DFT (PBEsol) run on NaLuPoTe (R-3m), 2/2 SL finished: second-order elastic constant C33 = 43.77 GPa, second-order elastic constant C44 = 18.33 GPa, Voigt-Reuss-Hill Poisson ratio ν_VRH = 0.244, longitudinal sound velocity vl (polycrystalline) = 2.818 km/s, S-wave velocity of the polycrystalline material = 1.639 km/s, elastic-constant Debye temperature TD = 172.6 K
DFT (PBEsol) run on Ba2SF2 (P-3m1) finished: second-order elastic constant C33 = 88.03 GPa, second-order elastic constant C44 = 28.87 GPa, Voigt-Reuss-Hill Poisson ratio ν_VRH = 0.297, longitudinal sound velocity vl (polycrystalline) = 4.285 km/s, S-wave velocity of the polycrystalline material = 2.301 km/s, elastic-constant Debye temperature TD = 264.9 K